Computed values

- H-adsorbed β-Si3N4(0001) (rearranged, initially bare, 4.0 atoms/nm²), 1.50 nm² slab cell: r²SCAN+rVV10 q_H from Bader charge analysis, averaged over added H with 1 N in the first coordination shell 0.40 e, mean length of the H-N bonds formed by added H with N coordination number 1 1.014 Å
- clean Pd(111) surface after uptake of 3.8 F atoms/nm², 0.79 nm² slab cell: r²SCAN+rVV10 (remark: its electronic state is in doubt; r2SCAN+rVV10's magnetism here may be an artefact) mean Bader charge on adsorbed F coordinated to 3 Pd at the fcc site -0.63 e, average bond distance r(F–Pd) at the fcc adsorption site (added F coordinated by 3 Pd) 2.221 Å
- slab of AlN(0001) passivated with NH2 on ¾ of its uppermost Al atoms and NH3 on the remaining ¼, at an added HCl coverage of 6.0 per nm², 1.00 nm² slab cell: r²SCAN+rVV10 (remark: the polar slab has an unscreened field) q_H from Bader charge analysis, averaged over added H with 1 N in the first coordination shell 0.45 e, mean length of the H-N bonds formed by added H with N coordination number 1 1.030 Å
- H-adsorbed ZrN(100) (θ = 19.1 H/nm², initially adsorbate-free surface), 0.84 nm² slab cell: r²SCAN+rVV10 (remark: a rebuilt layer, which a real surface needn't reach) q_H from Bader charge analysis, averaged over added H with 2 Zr in the first coordination shell -0.53 e, mean length of the H-Zr bonds formed by added H with Zr coordination number 2 2.014 Å